Simulation summary

tetragonal SrTiO₃ (I4/mcm), Mg_Ti-Nb_Ti, charge -1, atom: Nb with 6 O at 1.90 to 2.01 Å, part of the defect; r²SCAN ΔSCF (remark: such values missed their lab check, which had only other elements); Nb 3d core-level shift with respect to Nb_Ti in the +1 charge state: -0.08 eV; initial-state component of the Nb 3d XPS chemical shift, referenced to niobium substituting for titanium in the +1 charge state: -0.13 eV; final-state component of the Nb 3d CLS (vs. Nb_Ti with q = +1): 0.05 eV
monoclinic ZrO₂(1̄11), starting from the bare surface, with 2 Cl put in place of O at 3.0 per nm², recoil ejection of ZrCl from the surface, E_kick = 21.91 eV away from the surface along its normal, on ZrCl as a whole incl. bridging ligands, single run, 4 Zr-O, 1 Zr-Cl and 1 Cl-Zr anchoring bonds, Zr 2.35 Å below the topmost atom, 1.33 nm² cell, 0 K, fragment tracked as kicked atoms with attached ligands, dissociated ones removed; r²SCAN molecular dynamics; m_sph of the departing fragment at t = 9.17 fs: 0.00 Bohr magnetons; m_sph of the departing fragment at t = 19.05 fs: 0.00 Bohr magnetons; m_sph of the departing fragment at t = 29.54 fs: 0.00 Bohr magnetons; m_sph of the departing fragment at t = 40.68 fs: 0.00 Bohr magnetons; m_sph of the departing fragment at t = 54.04 fs: 0.00 Bohr magnetons; m_sph of the departing fragment at t = 70.72 fs: 0.00 Bohr magnetons
Y–O bond cleavage in Y(OH)F(H₂O)-OY(OH)₂(H₂O) (a cluster model of Y₂O₃) by HF₂⁻ in aqueous solution, microsolvated by 3 extra waters, 1 mol/L etchant, metal binds the entering ligand first; ωB97M-V/C-PCM//B3LYP-D4 (remark: this method missed its lab check; the change with temperature is unreliable; the metal has fewer neighbors than in many solids, so may react far more easily than its film; the metal may hold too few waters; ωB97M-V's barriers on metals are below measured ones; forms with a further bridge, which can be much lower, were left out); lg(k/s⁻¹) per bond from Eyring theory at 80 °C and c(etchant) = 1 mol/L: 6.1
clean Co(0001), surface Co atom (bonded to 9 Co, and to F of the adsorbate; 0.1 Å above the adsorbate-free surface's top heavy atom; one of 6 alike) beside intact adsorbed WF6, adsorbed at an areal density of 1.19/nm²; r²SCAN ΔSCF on r²SCAN+rVV10 geometries (remark: its lab check passed, but had no case like this; partly dissociated, with a bond stretched by over 18%; its calibration, in a metal, may not carry over; about the mean of a spin-split line); Co 2p3/2 BE (vs. EF, one-point calibration to experiment): 778.31 eV